First-principles data

1. monoclinic hafnium(IV) oxide, S_O–Sn_Hf complex, charge +1, spin 1/2, on the O site with 3 Hf at a mean 2.08 Å, about C1 symmetry, nucleus: S with 1 Sn at 2.33 Å, 2 O at 2.37 to 2.61 Å and 3 Hf at 2.48 to 2.88 Å, part of the defect and with the most spin: DD-PBE0 on HSE06 geometries (remark: this charge is never the stable one; the isotropic part lacks core polarization) isotropic ³³S hyperfine constant 26.1 MHz, uniaxial hyperfine constant (A∥ − a)/2 of sulfur-33 50.9 MHz
2. quartz (silicon(IV) oxide) (space group #154), N_O–S_O complex, charge 0, spin 1/2, about C1 symmetry, nucleus: S with 2 Si at 2.09 Å, part of the defect, 2.78 Å from the atom with the most spin: DD-PBE0 on HSE06 geometries (remark: the isotropic part lacks core polarization) isotropic ³³S hyperfine constant 32.6 MHz, uniaxial hyperfine constant (A∥ − a)/2 of sulfur-33 13.2 MHz